Computed values

* Zr2HfN2 (space group P-3m1): r2SCAN+rVV10 crystal elongation from the Wulff construction 1, ECS flatness 1.017, weighted surface energy γ̄ (Wulff shape) 1.91 J m-2, formation energy of a 5-nanometer particle -1.373 eV/atom, particle sphericity from the Wulff construction 0.86